## CH2NH2 adsorbed on Al-terminated Al3Ti(110)
RPBE//rev-vdW-DF2 results
remark: the same calculation in rev-vdW-DF2 missed its lab check
reaction energy to form it from the gases CH₄, NH₃ and H₂: 1.15 eV

## oxygen vacancy in low-density amorphous InGaZnO₄ (5.24 g/cm³), mean across sites, E_F at CBM, reservoir ½O₂
HISS results
remark: a learned potential made the glass; not checked against measurements
ΔE_f (charge +2): 4.88 eV
ΔE_f (charge 0): 3.85 eV

## CHCHC on Co/Si-terminated CoSi(100)
rev-vdW-DF2 results
remark: this method missed its lab check
ΔE_f [CH₄(g)/H₂(g) reference]: 3.70 eV

## peroxo defect of charge +2 arising from hole self-trapping in noncrystalline In-Ga oxide (In:Ga molar ratio 2:1), within a few Å of an O site at E_V, original In–O bond distances 2.02/2.07/2.14 Å, E_F = E_C, relative to the defect-free film
DD-PBE0 results
remark: a learned potential made the glass; not checked against measurements, and a related check on crystals missed; one site in one model
ΔE_f (charge +2): 3.50 eV

## CHCN adsorbed on Cu(111)
optB88-vdW//rev-vdW-DF2 results
remark: the same calculation in rev-vdW-DF2 missed its lab check
reaction energy to form it from the gases CH₄, NH₃ and H₂: 4.42 eV

## BBB/Ir(111)
optB88-vdW//rev-vdW-DF2 results
remark: the same calculation in rev-vdW-DF2 missed its lab check
ΔE_f [BH₃(g)/H₂(g) reference]: -3.63 eV

## CHOH/Ru(101̄1)
rev-vdW-DF2 results
remark: this method missed its lab check; some starts fell apart, so it may be short-lived
reaction energy to form it from the gases CH₄, H₂O and H₂: 0.90 eV

## adsorbed Ni(CH₂CHCH₂)(CH₂CHCH) on Si-terminated NiSi₂(111)
r²SCAN+rVV10//rev-vdW-DF2 results
remark: the same calculation in rev-vdW-DF2 missed its lab check
formation energy E_f with respect to solid nickel and gaseous CH₄ and H₂: 5.30 eV